## Ge3 Ti5 (P6_3/mcm), spin-orbit: if heavy
r2SCAN meta-GGA results
lowest principal value of ρ_e-ph at room temperature from r2SCAN with any correction for spin-orbit interaction: 36.66 micro-ohm cm
r2SCAN electrical resistivity anisotropy ratio (max/min, including any SOC correction): 2.09
electrical resistivity due to phonon scattering at 77 K in the Ziman approximation, using r2SCAN with any correction for spin-orbit interaction: 6.81 micro-ohm cm
phonon-limited TCR at room temperature (r2SCAN, including any SOC correction): 0.381 % per K
Drude relaxation time at room temperature (r2SCAN, with any spin-orbit correction): 15.4 fs
r²SCAN intraband plasma frequency with spin-orbit coupling correction, if any: 2.38 eV

## Mo1 O3 (R3c), gap: G0W0
the Bethe-Salpeter equation (on r2SCAN's bands) results
lowest singlet exciton binding energy from the Bethe–Salpeter equation: 0.711 eV
energy of the first bright exciton relative to the lowest singlet exciton: 108 meV
energy of the first non-dark singlet exciton relative to the lowest singlet: 66 meV
total oscillator strength density of the lowest-lying bright exciton: 0.15 per nm³
lowest bright exciton oscillator strength for optimally polarised light: 0.2 per nm³
singlet–triplet energy gap ΔE_ST: 480.1 meV